bare Cu(111) substrate, ordered monolayer of the phosphonic acid C10H6F17O3P (R-PO(OH)2 → RPO3* + H2, R = 1H,1H,2H,2H-perfluorodecyl), coverage 3.04 molecules nm⁻², 1 per surface cell by optB88-vdW on rev-vdW-DF2 geometries (remark: this kind of calculation missed its lab check; such changes were mostly too negative; noisy by about 0.05 eV) → WF shift vs. uncoated substrate 1.29 eV